DFT results

| formula | case | method | remark | adsorption energy E_ads (negative = exothermic) [eV] |
|---|---|---|---|---|
| adsorbed ZrCl4 on alpha-quartz SiO2(0001), 9.7 geminal SiOH/nm² | associative (non-dissociative) adsorption at 0.70 nm⁻² | HSE06-D3//r2SCAN+rVV10 | the same calculation in r2SCAN+rVV10 missed its lab check | -1.14 |
| ZrCl4 adsorbed on amorphous Si2N2O with 1.7 NH2, 3.4 OH and 3.4 NH per nm² | coverage 0.85 per nm², intact | rev-vdW-DF2//r2SCAN+rVV10 | not checked against measurements; one small patch, and a learned potential made the glass; the surface is metastable, as it has a lower form | -1.48 |